| Compound | Space group | System | Method | Remark | Result |
|---|---|---|---|---|---|
| MgIrRhAl | F-43m | (110) surface, 10.7-Å-thick slab | r2SCAN meta-GGA | - | workfunction 4.50 eV |
| YPd3Au4 | Immm | - | HSE06 hybrid DFT | - | density of states within about 0.2 eV of the Fermi energy 0.283 states/eV per atom |
| MgPtIn | I4mm | (110) surface, 14.7 Å film | mBEEF | - | density of states within about 0.2 eV of the Fermi energy 0.350 states/eV per atom |
| ZrTa2Si2 | P4/mbm | Hf substituting for Zr, 1 in 6 | HSE06 hybrid DFT | - | density of states within about 0.4 eV of the Fermi energy 0.218 states/eV per atom |
| Cu2InSn | Pmmn | (100) surface, 4.1-Å-thick slab | DFT (PBEsol) | doubtful | density of states within about 0.2 eV of the Fermi energy 0.584 states/eV per atom |
| InGa2AlP4 | P3m1 | (11-20) surface, 7.8 Å film | HSE06 hybrid DFT | - | surface energy σ 0.68 J m⁻² |
| ordered Hg0.2Zn0.8S | I-4 | neutral v_S (next to 1 Hg and 3 Zn), 30-atom supercell | HSE06 hybrid DFT | - | calculated largest gap near EF 3.037 eV; calculated highest occupied to lowest unoccupied eigenvalue gap 3.037 eV |
| K2Cd2F2BrCl3 | Pm | - | DFT (PBEsol) | - | volume per atom 26.5 Å^3/atom |
| Fe4Pt4Ni | I4/mmm | (110) surface, 11.4-Å-thick slab | r2SCAN meta-GGA | - | workfunction 4.88 eV |
| Rh2CoAl | - | slab cut parallel to the (11-20) plane, thickness of about 8 Å, with substitution of the outermost Al by Pt | HSE12 | - | density of states within about 0.2 eV of the Fermi energy 0.287 states/eV per atom; spin polarisation in the vicinity of the Fermi level -12.35 %; largest local spin magnetic moment μ_spin 2.282 μ_B |
| chalcopyrite CdSiAs2 | I-42d | Zr_Cd, 1-in-8 replacement | r2SCAN meta-GGA | - | net magnetic moment of the simulation cell (spin only) 2 μ_B; largest local spin magnetic moment μ_spin 0.895 μ_B |
| ZrFe4Si2 | P42/mnm | - | HSE06 hybrid DFT | - | density of states within about 0.4 eV of the Fermi energy 0.397 states/eV per atom; spin polarisation in the vicinity of the Fermi level -13.42 %; largest local spin magnetic moment μ_spin 2.778 μ_B |
| MgCdZnSe2S | C2 | - | SOGGA11-X | - | calculated E_gap 4.36 eV |
| La4GaSb | C2/c | neutral La_Sb, supercell size: 24 atoms, reference: pure elements | mBEEF | doubtful: it includes the strain energy of another functional's geometry | defect formation enthalpy ΔHf 3.07 eV |
| CoNiCu2 | P3m1 | neutral Ni vacancy, 36-atom cell | DFT (PBEsol) | - | density of states within about 0.4 eV of the Fermi energy 0.868 states/eV per atom; spin polarisation in the vicinity of the Fermi level -55.97 %; largest local spin magnetic moment μ_spin 1.725 μ_B |
| Ti8Ta6Al | R-3 | - | PET-MAD-S 1.6 (machine-learned potential) | - | elastic modulus C44 34.49 GPa; ν_VRH 0.354; longitudinal sound speed in the polycrystalline material 4.415 km s⁻¹; polycrystalline transverse sound velocity 2.099 km s⁻¹; Debye temperature ΘD from the average sound velocity 270.6 K |